AlNi in Pm$\bar{3}$m, vanadium diffusion via vacancies, on Al's site, paired with a vacancy of Al by PBEsol on r2SCAN geometries → magnetic moment of V (at the transition state) 0.78 μB